Calculated properties

We ran r2SCAN on Bi2PS2 (space group C2/m) (remark: doubtful) and found that its conduction-band effective mass is 0.26 m_0.
We ran PBEsol on Pb2CdSeO6 (space group Fm-3m) and found that its conduction-band effective mass is 0.31 m_0.
We ran PBEsol on CaHfN2O8 (space group P-3) (remark: doubtful) and found that its conduction-band effective mass is 3.65 m_0.
When C6H7FO3 (space group P1) is calculated with r²SCAN+rVV10, the conduction-band effective mass is 1.78 m_0.